First-principles data

* the aqueous half-reaction [TiCl(OH)3(H2O)2] + e⁻ ⇌ [TiCl(OH)3(H2O)2]⁻: ωB97M-V/SMD//B3LYP-D4 with no outer waters and a literature proton hydration energy (remark: this method missed its lab check; the method's mean absolute error on like measurements is 0.49 V) standard reduction potential vs SHE -0.67 V
* α-cristobalite SiO2(101) with 4.9 F per nm², etch step (*O)SiF3 + HF(g) + NH3(g) → *OH + NH3(g) + SiF4(g) (HF breaking the last Si-O back bond, with NH3 as the proton's relay; once the site has reacted with 2 HF), 1.63 nm² cell: rev-vdW-DF2//r²SCAN+rVV10 (remark: r2SCAN+rVV10 missed its lab check on barriers; a barrierless path may exist; a higher saddle may lie on the way; the saddle covers only a later part of the step) activation barrier (from the start of the path) 0.39 eV, transition-state energy (relative to the separated reactants) -1.23 eV, overall barrier (largest rise from any state to a later one, desorption included) 1.43 eV
* gaseous MnCp(CO)2(OH2)⁺, cation of: aquadicarbonyl(cyclopentadienyl)manganese: ωB97M-V//ωB97X-D3(BJ) ground-state spin multiplicity 2
* beta-Si3N4, nearest-neighbor O_N–Hf_Si pair, charge 0, spin 1/2, on the N site with 3 Si at a mean 1.73 Å, about Cs symmetry, nucleus: N with 3 Si at 1.73 to 1.75 Å, 3.21 Å from the atom with the most spin: HSE06 (remark: this charge is never the stable one) net p spin on the atom (in its PAW sphere) 0.012 electrons